Calculated properties

We ran r2SCAN with HSE06 band edges on the Wᵢ defect in CuAu-ordered GaAlAs₂ (ordered alloy) (remark: a lower state may be missing; such peaks were too low in GaN) and found that its emission maximum assuming radiative electron capture by a center of charge +1 is 0.80 eV.

We ran ωB97M-V//ωB97X-D3(BJ) on the gas-phase dissociation SiF(OMe)⁺ → SiF + OCH3⁺ (rearranged) (remark: not checked against measurements) and found that its energy change on dissociation at 0 K is 2.61 eV.